DFT results

Compound & Space group & Method & Largest on-site spin moment [μ_B] \\
\hline
monoclinic Mn3 Ni2 O8 V1 & C2/m, No. 12 & PBE+U & 4.580 \\